{"compound": "polar dissociation of an isolated Lu(OH)3 molecule to Lu(OH)2⁺ and OH⁻ by electron impact", "method": "PBE0-D3(BJ)//ωB97X-D3(BJ)", "remark": "not checked against measurements", "thermochemical reaction threshold ΔE(0 K) [eV]": 9.46}
{"compound": "gas-phase dissociative electron attachment e⁻ + phenol → OPh + H⁻", "method": "B2GP-PLYP-D3(BJ)//ωB97X-D3(BJ)", "remark": "not checked against measurements; spin-contaminated", "thermochemical reaction threshold ΔE(0 K) [eV]": 3.26}
{"compound": "the gas-phase dissociative ionization e⁻ + TaCl4(NHMe) → TaCl3(NHMe)⁺ + Cl + 2 e⁻", "method": "PBE0-D3(BJ)//ωB97X-D3(BJ)", "remark": "not checked against measurements", "thermochemical reaction threshold ΔE(0 K) [eV]": 10.36}
{"compound": "gas-phase ion-pair formation e⁻ + Ta(NtBu)H → Ta(NtBu)⁺ + H⁻ + e⁻", "method": "r2SCAN-D4//ωB97X-D3(BJ)", "remark": "not checked against measurements; a ground state's spin is unsure; lacks the spin-orbit correction", "thermochemical reaction threshold ΔE(0 K) [eV]": 8.78}
{"compound": "gas-phase electron-impact dissociative ionization FeOCl + e⁻ → O⁺ + FeCl + 2e⁻", "method": "r2SCAN-D4//ωB97X-D3(BJ)", "remark": "not checked against measurements; a ground state's spin is unsure", "thermochemical reaction threshold ΔE(0 K) [eV]": 18.77}
{"compound": "gas-phase dissociative ionization e⁻ + GaMe(OtBu) → GaMe⁺ + OtBu + 2 e⁻", "method": "PBE0-D3(BJ)//ωB97X-D3(BJ)", "remark": "not checked against measurements", "thermochemical reaction threshold ΔE(0 K) [eV]": 10.06}
{"compound": "gas-phase reaction e + CF3SO3H → OH⁺ + CF3SO2 + 2e", "system": "parent molecule: trifluoromethanesulfonic acid", "method": "PBE0-D3(BJ)//ωB97X-D3(BJ)", "remark": "not checked against measurements", "thermochemical reaction threshold ΔE(0 K) [eV]": 16.57}
{"compound": "electron-impact ion-pair formation from gas-phase WO3 giving WO2⁺ and O⁻", "method": "r2SCAN-D4//ωB97X-D3(BJ)", "remark": "not checked against measurements", "thermochemical reaction threshold ΔE(0 K) [eV]": 13.57}
{"compound": "electron-impact ion-pair formation from gas-phase MoCl3I giving MoCl2I⁺ and Cl⁻", "method": "PBE0-D3(BJ)//ωB97X-D3(BJ)", "remark": "not checked against measurements", "thermochemical reaction threshold ΔE(0 K) [eV]": 8.63}
{"compound": "gas-phase dissociative ionization e⁻ + SnMe3(SMe) → SnMe2(SMe) + CH3⁺ + 2 e⁻", "method": "B2GP-PLYP-D3(BJ)//ωB97X-D3(BJ)", "remark": "not checked against measurements", "thermochemical reaction threshold ΔE(0 K) [eV]": 12.59}
{"compound": "the gas-phase dissociative electron attachment e⁻ + WOBr4 → WBr4 + O⁻", "method": "ωB97M-V//ωB97X-D3(BJ)", "remark": "not checked against measurements; unsure, as CCSD(T) disagrees", "thermochemical reaction threshold ΔE(0 K) [eV]": 4.15}
{"compound": "the gas-phase dissociative ionization e⁻ + ZnEt(OEt) → ZnEt + OEt⁺ (rearranged) + 2 e⁻", "method": "B2GP-PLYP-D3(BJ)//ωB97X-D3(BJ)", "remark": "not checked against measurements", "thermochemical reaction threshold ΔE(0 K) [eV]": 9.97}
{"compound": "gas-phase dissociative ionization e⁻ + MeNO2 → NO2 + CH3⁺ + 2 e⁻", "system": "parent molecule: nitromethane", "method": "r2SCAN-D4//ωB97X-D3(BJ)", "thermochemical reaction threshold ΔE(0 K) [eV]": 12.39}
{"compound": "gas-phase dissociative electron attachment e⁻ + PH2Ph → PH2 + Ph⁻", "method": "r2SCAN-D4//ωB97X-D3(BJ)", "remark": "not checked against measurements", "thermochemical reaction threshold ΔE(0 K) [eV]": 2.34}
{"compound": "gas-phase dissociative ionization e⁻ + AlH2Et → AlHEt⁺ + H + 2 e⁻", "method": "PBE0-D3(BJ)//ωB97X-D3(BJ)", "remark": "not checked against measurements", "thermochemical reaction threshold ΔE(0 K) [eV]": 9.96}
{"compound": "dissociative electron capture by IrCl3(OH) in the gas phase giving IrCl3 + OH⁻", "method": "CCSD(T)//ωB97X-D3(BJ)", "remark": "not checked against measurements", "thermochemical reaction threshold ΔE(0 K) [eV]": 0.71}
{"compound": "gas-phase ion-pair formation e⁻ + AlCl(NMe2)2 → Al(NMe2)2⁺ + Cl⁻ + e⁻", "method": "B2GP-PLYP-D3(BJ)//ωB97X-D3(BJ)", "remark": "not checked against measurements", "thermochemical reaction threshold ΔE(0 K) [eV]": 7.91}
{"compound": "gas-phase electron-impact dissociative ionization InBr + e⁻ → Br⁺ + In + 2e⁻", "method": "r2SCAN-D4//ωB97X-D3(BJ)", "remark": "not checked against measurements", "thermochemical reaction threshold ΔE(0 K) [eV]": 15.75}
{"compound": "the gas-phase dissociative ionization e⁻ + InCl2(StBu) → InCl2 + StBu⁺ (rearranged) + 2 e⁻", "method": "r2SCAN-D4//ωB97X-D3(BJ)", "remark": "not checked against measurements", "thermochemical reaction threshold ΔE(0 K) [eV]": 9.02}
{"compound": "gas-phase electron-impact dissociative ionization MnCl3 + e⁻ → Cl⁺ + MnCl2 + 2e⁻", "method": "PBE0-D3(BJ)//ωB97X-D3(BJ)", "remark": "not checked against measurements", "thermochemical reaction threshold ΔE(0 K) [eV]": 14.71}
{"compound": "dissociative electron attachment to gas-phase HfCl2 yielding HfCl⁻ + Cl", "method": "r2SCAN-D4//ωB97X-D3(BJ)", "remark": "not checked against measurements", "thermochemical reaction threshold ΔE(0 K) [eV]": 4.80}
{"compound": "dissociative ionization of gas-phase MoCl2Br by electron impact to give MoCl2⁺ + Br + 2e⁻", "method": "ωB97M-V//ωB97X-D3(BJ)", "remark": "not checked against measurements", "thermochemical reaction threshold ΔE(0 K) [eV]": 11.92}
{"compound": "the gas-phase ion-pair formation e⁻ + S3 → S2⁺ + S⁻ + e⁻", "system": "parent molecule: trisulfur", "method": "ωB97M-V//ωB97X-D3(BJ)", "remark": "not checked against measurements", "thermochemical reaction threshold ΔE(0 K) [eV]": 9.72}
{"compound": "dissociative electron attachment to gas-phase HfCl2Br yielding HfClBr⁻ + Cl", "method": "B2GP-PLYP-D3(BJ)//ωB97X-D3(BJ)", "remark": "not checked against measurements", "thermochemical reaction threshold ΔE(0 K) [eV]": 3.81}